tetragonal (P42/nmc) Hf0.5Zr0.5O2 with Zn on 3.12% of the cation sites and compensating vacancies on 1.56% of the O sites, stress-free, one quasi-random Zr16Hf15ZnO63 cell; r2SCAN+rVV10; mean Bader charge of Zn 1.36 e; mean Bader charge of Hf 2.73 e; mean Bader charge of Zr 2.70 e; mean Bader charge of O -1.36 e